Computed values

| crystal | space group | functional | remark | highest zone-center phonon [cm-1] |
|---|---|---|---|---|
| beta-Sn2P2O7 | P-1 | r²SCAN | without LO-TO splitting | 1188 |